DFT results

r2SCAN gives CrPd5S in #123 a formation energy per atom of -0.2 eV/atom.
r2SCAN predicts that Y6Ir2In in Immm has an imaginary part of the interband dielectric function at 0.5 eV of 54, an imaginary part of the interband dielectric function at 0.75 eV of 40, an imaginary part of the interband dielectric function at 1 eV of 35, an imaginary part of the interband dielectric function at 1.25 eV of 30, an imaginary part of the interband dielectric function at 1.5 eV of 25 and an imaginary part of the interband dielectric function at 2 eV of 19.